First-principles data

compound	case	theory	result
gas-phase reaction MoH2Cp2 + SiH(NH2)3 → MoH3Cp + Si(NH2)3(cyclo[CHCHCHCHCH])	second reactant: a molecular model of a hydride on nitride; surface modeled: silicon nitride	ωB97X-D3(BJ)	Mo-C distance (reacting bond in the first reactant) 2.22 Å; Mo-C Mayer bond order (reacting bond in the first reactant) 2.41; Hirshfeld charge on the Mo in the first reactant 0.35 e; Si-H distance (reacting bond in the second reactant) 1.49 Å; Si-H Mayer bond order (reacting bond in the second reactant) 0.95; Hirshfeld charge on the Si in the second reactant 0.42 e
the transition state of the gas-phase ligand exchange MoCp2Cl2 + AlH3 → MoHCpCl2 + AlH2Cp	singlet path, step 1 of 2	ωB97X-D3(BJ)	Mo-C distance (bond that the reaction breaks) 2.22 Å; Mo-C Mayer bond order (bond that the reaction breaks) 1.99; Al-H distance (bond that the reaction breaks) 1.57 Å; Al-H Mayer bond order (bond that the reaction breaks) 0.81; Mo-H distance (bond that the reaction forms) 2.62 Å; Mo-H Mayer bond order (bond that the reaction forms) 0.14